First-principles data

Calculations on the reaction [C4H9S]* + HfCl4 → Cl* + [C4H9S]HfCl3 at a full inhibitor layer of butanethiol (bound by BuSH + OH* → C4H9S* + H2O; 5.7 per nm²), less one molecule per cell, on w-CoO(0001) with a bridging OH density of 5.7 × 10¹⁴ cm⁻² (Co native oxide model) (1.40 nm² cell, gas at 10 Pa) with transition-state theory on HSE06-D3(BJ)//r²SCAN+rVV10 (remark: not checked against measurements; from a constrained structure, not a true saddle; the constraint may raise the top; the products lie above the transition state; with estimated vibrations) yield a log10 of the first-order rate constant for reaction of the adsorbed species, in s⁻¹, at 250 °C of -0.2.
With r²SCAN+rVV10, we obtain for sub-stoichiometric tetragonal Hf<sub>0.5</sub>Zr<sub>0.5</sub>O<sub>2</sub> (P42/nmc) with 4.69% uncompensated vacancies on O sites (stress-free, one quasi-random Hf16Zr16O61 cell) (remark: not checked against measurements) a Hill-averaged bulk modulus of 198 GPa and a polycrystalline shear modulus in the Hill approximation of 71 GPa.
With r²SCAN+rVV10, we obtain for the reaction Mo(CO)6 → MoC6O6* (in which the surface's Si-N bond parts) on amorphous Si<sub>3</sub>N<sub>4</sub> slab terminated by F (4.3 per nm²) and NH (4.3 per nm²) (1.16 nm² cell) (remark: one patch of a glass that a learned potential made; the slab has a lower form) a net Bader charge of the reacting Si atom at the TS of 3.17 e, a net Bader charge of the reacting N atom at the TS of -1.68 e, a net Bader charge of the reacting C atom at the TS of 0.86 e and a net Bader charge of the reacting O atom at the TS of -1.29 e.
Calculations on Co at the [1-10]-tilt Σ11 (113) symmetric grain boundary in fcc Ir (substituting for Ir, 8.16 solute atoms per nm²) with DFT (LDA) yield a magnetic moment at the Co solute site of 1.26 μB.